Task: estimate the B2GP-PLYP-D3(BJ)//ωB97X-D3(BJ) result for the gas-phase ion-pair formation e⁻ + GeCl(NH2)2 → Ge(NH2)2⁺ + Cl⁻ + e⁻ (remark: not checked against measurements).
Answer: thermochemical threshold energy at 0 K 7.13 eV

Task: estimate the PBE0-D3(BJ)//ωB97X-D3(BJ) result for the gas-phase dissociative ionization e⁻ + CuF(dmap) → CuF + dmap⁺ (rearranged) + 2 e⁻ (dmap: 1-dimethylamino-2-propoxo) (remark: not checked against measurements).
Answer: thermochemical threshold energy at 0 K 8.37 eV

Task: estimate the CCSD(T)//ωB97X-D3(BJ) result for the gas-phase dissociative electron attachment e⁻ + TeH(OSiMe3) → Te(OSiMe3) + H⁻ (remark: not checked against measurements).
Answer: thermochemical threshold energy at 0 K 1.88 eV

Q: What does PBE0-D3(BJ)//ωB97X-D3(BJ) give for the gas-phase dissociative ionization e⁻ + Ga(allyl)3 → Ga(allyl)2 + allyl⁺ + 2 e⁻ (remark: not checked against measurements)?
A: The thermochemical threshold energy at 0 K is 10.48 eV.

Task: estimate the r2SCAN-D4//ωB97X-D3(BJ) result for the gas-phase electron-impact dissociative ionization e + NiI(NH2) → NiI⁺ + NH2 + 2e (remark: not checked against measurements; a ground state's spin is unsure).
Answer: thermochemical threshold energy at 0 K 11.34 eV

Task: estimate the B2GP-PLYP-D3(BJ)//ωB97X-D3(BJ) result for the gas-phase dissociative electron attachment e⁻ + CF2BrCF2Br → CF2BrCFBr⁻ (as loosely held pieces) + F (parent molecule: 1,2-dibromotetrafluoroethane) (remark: not checked against measurements).
Answer: thermochemical threshold energy at 0 K 1.89 eV

Task: estimate the PBE0-D3(BJ)//ωB97X-D3(BJ) result for I atom elimination from CHBrI2 upon gas-phase electron capture to leave the CHBrI⁻ anion (remark: not checked against measurements).
Answer: thermochemical threshold energy at 0 K 0.20 eV

Q: What does PBE0-D3(BJ)//ωB97X-D3(BJ) give for dissociative electron capture by Co(NO) to form Co + NO⁻ in the gas phase (remark: not checked against measurements; the double hybrid and the other functionals disagree; a ground state's spin is unsure; lacks the spin-orbit correction)?
A: The thermochemical threshold energy at 0 K is 1.11 eV.

Task: estimate the B2GP-PLYP-D3(BJ)//ωB97X-D3(BJ) result for electron-impact ion-pair formation from gas-phase MoOCl2 giving MoOCl⁺ and Cl⁻ (remark: not checked against measurements).
Answer: thermochemical threshold energy at 0 K 9.14 eV

Q: What does PBE0-D3(BJ)//ωB97X-D3(BJ) give for the gas-phase dissociative electron attachment e⁻ + C2F3Cl → CF2CCl⁻ + F (parent molecule: chlorotrifluoroethylene) (remark: not checked against measurements)?
A: The thermochemical threshold energy at 0 K is 2.72 eV.

Q: What does r2SCAN-D4//ωB97X-D3(BJ) give for the gas-phase dissociative ionization e⁻ + GeF4(NMe3) → GeF3(NMe3) + F⁺ + 2 e⁻ (remark: not checked against measurements)?
A: The thermochemical threshold energy at 0 K is 22.70 eV.

Task: estimate the ωB97M-V//ωB97X-D3(BJ) result for the electron-induced loss of a singly charged iodine cation from gas-phase GeFI leaving neutral GeF and 2 free electrons (remark: not checked against measurements).
Answer: thermochemical threshold energy at 0 K 13.09 eV